{"compound": "SrAl₂C₂", "space_group": "P3̄m1, no. 164", "system": "carriers: electrons", "method": "PBEsol, with HSE06's band energies", "share of electron resistivity from LA and TA phonon scattering (nearest 5%) [%]": 10, "electron density-of-states effective mass (HSE06) [m_e]": 1.03}
{"compound": "1T-ZrSe2", "space_group": "P-3m1", "method": "PBEsol, with HSE06's band energies", "share of electron resistivity from LA and TA phonon scattering (nearest 5%) [%]": 5, "momentum relaxation time τ_m of electrons [fs]": 15, "electron mobility μ_e along the most favorable axis, from full electron–phonon matrix elements [cm2/V·s]": 64, "abs(S) at n_e = 10¹⁸ cm⁻³ (same model) [μV/K]": 500, "electron density-of-states effective mass (HSE06) [m_e]": 1.46, "μ_e ⊥ c (tetragonal, trigonal or hexagonal) [cm2/V·s]": 64}